Simulation summary

clean Cu(111), reaction HfI4 → HfI3* + I* at a full inhibitor layer of butanethiol (bound by BuSH → C4H9S* + ½ H2; 6.1 per nm²), less one molecule per cell,, simulation cell cross-section 1.48 nm²
functional: r²SCAN+rVV10
remark: includes a rearrangement of the surface; the inhibitors move aside, over an unknown barrier
QTAIM charge of the reacting Cu atom at the transition state: 0.08 e
QTAIM charge of the reacting Hf atom at the transition state: 1.97 e
QTAIM charge of the reacting I atom at the transition state: -0.33 e